With r2SCAN-D4/SMD//B3LYP-D4, we obtain for the aqueous cleavage of the W-O bond of WO2(OH)-OWO2OH (a cluster model of WO3) by water (2 further explicit waters, in pure water, hydrolysis) (remark: this method missed its lab check; in ωB97M-V/SMD it lies below a neighboring minimum, so is no barrier from that side; includes the metal's uptake of water; the metal may hold too few waters; forms with a further bridge, which can be much lower, were left out) a Gibbs free energy of activation for W–O bond cleavage at 25 °C relative to the separated reactants of -15.4 kJ/mol.